According to SCAN+rVV10, Na₂YAsO₄ (P2/m) has a calculated minimum vertical band gap of 2.176 eV.
As measured, BeSe (zincblende, F-43m) has a smallest direct gap of 5.5 eV (direct gap at zone centre). According to B1WC, BeSe (beryllium selenide) (P-3m1) has a calculated minimum vertical band gap of 5.112 eV.